First-principles data

Crystal & Space group & Case & Method & Remark & Highest zone-center phonon frequency [cm-1] \\
\hline
half-Heusler VCoGe & - & - & DFT (LDA) & without LO-TO splitting & 308 \\
Sc$_{4}$Au$_{3}$In & R$\bar{3}$m, no. 166 & +1% biaxial strain in the (10-10) plane & DFT-PBEsol & without LO-TO splitting & 222 \\
chalcopyrite ZnSiSb$_{2}$ & - & +1% biaxial strain in the (100) plane, other dimensions held & DFT-HSE06 & without LO-TO splitting & 343 \\
Ga$_{4}$AlN$_{4}$As & I$\bar{4}$m2, no. 119 & at 20 GPa & DFT-r2SCAN & without LO-TO splitting & 757 \\
Mg$_{5}$CdPt$_{4}$Au$_{2}$ & I4/mmm, no. 139 & at 5 GPa & DFT-PBEsol & without LO-TO splitting & 336 \\
NaHS & P2$_{1}$/m, no. 11 & - & PET-MAD-S 1.6+D3(BJ) (machine-learned potential) & without LO-TO splitting & 2631 \\
Pt$_{2}$RhAl & P4/mmm, no. 123 & - & DFT-HSE06 & without LO-TO splitting & 247 \\
AuInGa$_{2}$ & P4/mmm, no. 123 & on the lattice of AuInSn2 & PET-OMat-S (machine-learned potential) & without LO-TO splitting & 112 \\
Rb$_{3}$ClBr$_{2}$ & P$\bar{3}$m1, no. 164 & - & DFT-r2SCAN & without LO-TO splitting & 137 \\
Cs$_{2}$SnBrCl$_{3}$I$_{2}$ & Fmm2, no. 42 & +2% biaxial strain in the (100) plane & DFT-PBEsol & without LO-TO splitting & 271 \\
Y$_{4}$InGaN$_{6}$ & P2/m, no. 10 & - & DFT-PBEsol & without LO-TO splitting & 582 \\
thortveitite-type Sc$_{2}$Ge$_{2}$O$_{7}$ & C2/m, no. 12 & - & DFT-PBEsol & without LO-TO splitting & 993 \\